wurtzite gallium phosphide, T/K = 300 by r²SCAN -> Λ_median of heat-carrying phonons 1100 nm, median group velocity of heat-carrying phonons 3.2 km s⁻¹, median phonon lifetime (heat-carrying modes) 320 ps
BaSiP2 [#15], T/K = 300 by r²SCAN+rVV10 -> Λ_median of heat-carrying phonons 8.0 nm, median group velocity of heat-carrying phonons 2.2 km s⁻¹, median phonon lifetime (heat-carrying modes) 5.2 ps
CeEr3S6 [#11], T/K = 600 by r²SCAN -> Λ_median of heat-carrying phonons 18 nm, median group velocity of heat-carrying phonons 2.2 km s⁻¹, median phonon lifetime (heat-carrying modes) 8.6 ps
Gd2GeO5 [#15], T/K = 300 by r²SCAN -> Λ_median of heat-carrying phonons 25 nm, median group velocity of heat-carrying phonons 2.3 km s⁻¹, median phonon lifetime (heat-carrying modes) 9.7 ps
olivine-type LiInGeO4, T/K = 300 by r²SCAN -> Λ_median of heat-carrying phonons 27 nm, median group velocity of heat-carrying phonons 3.0 km s⁻¹, median phonon lifetime (heat-carrying modes) 8.8 ps
MoSeS [P-3m1], at 300 K by r²SCAN+rVV10 -> Λ_median of heat-carrying phonons 130 nm, median group velocity of heat-carrying phonons 3.2 km s⁻¹, median phonon lifetime (heat-carrying modes) 31 ps
NaLiNb2Se4 [#164], T/K = 300 by r²SCAN -> Λ_median of heat-carrying phonons 25 nm, median group velocity of heat-carrying phonons 2.4 km s⁻¹, median phonon lifetime (heat-carrying modes) 12 ps
CeVO4Cl [#12], T/K = 600 by r²SCAN -> Λ_median of heat-carrying phonons 5.8 nm, median group velocity of heat-carrying phonons 2.9 km s⁻¹, median phonon lifetime (heat-carrying modes) 1.9 ps
Sr2PtSbO6 [#12], T/K = 300 by r²SCAN -> Λ_median of heat-carrying phonons 35 nm, median group velocity of heat-carrying phonons 2.9 km s⁻¹, median phonon lifetime (heat-carrying modes) 11 ps
Sc3MoO6 [#148], T/K = 600 by r²SCAN+U -> Λ_median of heat-carrying phonons 26 nm, median group velocity of heat-carrying phonons 3.8 km s⁻¹, median phonon lifetime (heat-carrying modes) 6.1 ps
BaFeRhO6 [#149], T/K = 600 by r²SCAN+U -> Λ_median of heat-carrying phonons 7.2 nm, median group velocity of heat-carrying phonons 2.7 km s⁻¹, median phonon lifetime (heat-carrying modes) 3.4 ps
EuIBr [#62], T/K = 300 by r²SCAN+rVV10 -> Λ_median of heat-carrying phonons 7.6 nm, median group velocity of heat-carrying phonons 1.6 km s⁻¹, median phonon lifetime (heat-carrying modes) 4.3 ps
FeZr2S4 [#8], T/K = 600 by r²SCAN -> Λ_median of heat-carrying phonons 48 nm, median group velocity of heat-carrying phonons 3.0 km s⁻¹, median phonon lifetime (heat-carrying modes) 14 ps
Bi2NiO6 [Pnnm], at 600 K by r²SCAN+U -> Λ_median of heat-carrying phonons 37 nm, median group velocity of heat-carrying phonons 2.6 km s⁻¹, median phonon lifetime (heat-carrying modes) 12 ps
Ca2NiTeO6 [P21/c], at 300 K by r²SCAN+U -> Λ_median of heat-carrying phonons 31 nm, median group velocity of heat-carrying phonons 3.5 km s⁻¹, median phonon lifetime (heat-carrying modes) 7.4 ps
herderite (CaBe(PO4)F), T/K = 600 by r²SCAN -> Λ_median of heat-carrying phonons 6.8 nm, median group velocity of heat-carrying phonons 3.6 km s⁻¹, median phonon lifetime (heat-carrying modes) 1.8 ps
Mg31ZnO32 [#221], T/K = 600 by r²SCAN -> Λ_median of heat-carrying phonons 65 nm, median group velocity of heat-carrying phonons 6.2 km s⁻¹, median phonon lifetime (heat-carrying modes) 11 ps
ferric chloride [#149], T/K = 600 by r²SCAN+U+rVV10 -> Λ_median of heat-carrying phonons 11 nm, median group velocity of heat-carrying phonons 2.3 km s⁻¹, median phonon lifetime (heat-carrying modes) 3.9 ps
WMoSe3S [P-6m2], at 600 K by r²SCAN+rVV10 -> Λ_median of heat-carrying phonons 89 nm, median group velocity of heat-carrying phonons 2.8 km s⁻¹, median phonon lifetime (heat-carrying modes) 25 ps
half-Heusler HfRhSb, T/K = 600 by r²SCAN -> Λ_median of heat-carrying phonons 25 nm, median group velocity of heat-carrying phonons 2.4 km s⁻¹, median phonon lifetime (heat-carrying modes) 9.3 ps
delafossite copper indium oxide [#166], T/K = 300 by r²SCAN -> Λ_median of heat-carrying phonons 150 nm, median group velocity of heat-carrying phonons 2.8 km s⁻¹, median phonon lifetime (heat-carrying modes) 43 ps
cotunnite-type europium(II) chloride, T/K = 300 by r²SCAN+rVV10 -> Λ_median of heat-carrying phonons 8.9 nm, median group velocity of heat-carrying phonons 1.7 km s⁻¹, median phonon lifetime (heat-carrying modes) 4.9 ps
Bi2ScInO6 [#146], T/K = 300 by r²SCAN -> Λ_median of heat-carrying phonons 46 nm, median group velocity of heat-carrying phonons 2.2 km s⁻¹, median phonon lifetime (heat-carrying modes) 16 ps
La2Be2GeO7 [#113], T/K = 300 by r²SCAN -> Λ_median of heat-carrying phonons 86 nm, median group velocity of heat-carrying phonons 3.4 km s⁻¹, median phonon lifetime (heat-carrying modes) 21 ps
CoNi7Si8 [#2], T/K = 600 by r²SCAN -> Λ_median of heat-carrying phonons 19 nm, median group velocity of heat-carrying phonons 4.0 km s⁻¹, median phonon lifetime (heat-carrying modes) 4.4 ps
RbSn4S8 [#12], T/K = 600 by r²SCAN+rVV10 -> Λ_median of heat-carrying phonons 7.1 nm, median group velocity of heat-carrying phonons 2.4 km s⁻¹, median phonon lifetime (heat-carrying modes) 2.6 ps
BaPtTeO6 [#149], T/K = 300 by r²SCAN -> Λ_median of heat-carrying phonons 29 nm, median group velocity of heat-carrying phonons 2.4 km s⁻¹, median phonon lifetime (heat-carrying modes) 14 ps
KNiP3O9 [R3], at 300 K by r²SCAN+U -> Λ_median of heat-carrying phonons 16 nm, median group velocity of heat-carrying phonons 3.1 km s⁻¹, median phonon lifetime (heat-carrying modes) 5.2 ps
samarium aluminate perovskite, T/K = 300 by r²SCAN -> Λ_median of heat-carrying phonons 58 nm, median group velocity of heat-carrying phonons 3.4 km s⁻¹, median phonon lifetime (heat-carrying modes) 18 ps
RbLiCe2S4 [#63], T/K = 300 by r²SCAN+rVV10 -> Λ_median of heat-carrying phonons 40 nm, median group velocity of heat-carrying phonons 2.2 km s⁻¹, median phonon lifetime (heat-carrying modes) 15 ps
Bi2NiGaO6 [#146], T/K = 600 by r²SCAN+U -> Λ_median of heat-carrying phonons 25 nm, median group velocity of heat-carrying phonons 2.4 km s⁻¹, median phonon lifetime (heat-carrying modes) 8.8 ps
MgGeAs2 [I-42d], at 600 K by r²SCAN -> Λ_median of heat-carrying phonons 79 nm, median group velocity of heat-carrying phonons 2.5 km s⁻¹, median phonon lifetime (heat-carrying modes) 29 ps